Simulation summary

Compound & Case & Functional & Result \\
\hline
gaseous SiH2ClBr⁺ & doublet, cation of: bromochlorosilane & ωB97X-D3(BJ) & Hirshfeld spin population on the Cl atom 0.32; Hirshfeld spin population on the Br atom 0.67 \\
gaseous CF2ClBr⁻ & doublet, anion of: bromochlorodifluoromethane & ωB97X-D3(BJ) & Hirshfeld spin population on the Cl atom 0.11; Hirshfeld spin population on the Br atom 0.31 \\
gaseous MoO2Cl(NEtMe)⁻ & doublet, anion of: chloro(ethylmethylamido)dioxomolybdenum & ωB97X-D3(BJ) & Hirshfeld spin population on the Cl atom 0.07; Hirshfeld spin population on the ethylmethylamido ligand 0.07 \\
gaseous MoOClBr⁺ & doublet, cation of: bromochlorooxomolybdenum & ωB97X-D3(BJ) & Hirshfeld spin population on the Cl atom 0.06; Hirshfeld spin population on the Br atom 0.05 \\